transition-state theory on RPBE with r2SCAN+rVV10's prefactor run on single Pt atom adsorbed on Al(111) at a biaxial strain of −3% (remark: not checked against measurements) finished: single-path hopping rate in the most favorable direction at 25 °C = 3.2e+10 s⁻¹, single-path hopping rate in the most favorable direction at 100 °C = 7.7e+10 s⁻¹
ωB97M-V//r2SCAN+rVV10 run on alpha-cristobalite SiO2 (101) surface, single silanol coverage 4.9 /nm², reaction O-Mn(iPr-amd)* + HCOOH → O-Mn(O2CH)* + HiPr-amd (co-reactant's ligand exchange; following O-H* + Mn(iPr-amd)2 → O-Mn(iPr-amd)* + HiPr-amd; the grafted Mn is bonded to one O and one OH of the surface; iPr-amd = N,N'-diisopropylacetamidinato), surface cell area 1.63 nm² (remark: r2SCAN+rVV10 missed its lab check on barriers; no saddle was found; the barrier from the intact adsorbed state is unknown) finished: overall barrier height, largest energy difference between any state and a later, higher one, counting desorption = 1.66 eV